DFT results

r²SCAN run on ScIrB (C2/m), spin-paired calculation finished: volume = 13.4 Å³/atom
r²SCAN run on Mn2ZrO6 (P42/mnm) finished: B0 = 231 GPa
r2SCAN+U run on Bi2CoMnO6 (C2/c) finished: net spin moment = 0.60 μB/atom
r²SCAN run on SiB20P20 (I41md) finished: volume = 11.8 Å³/atom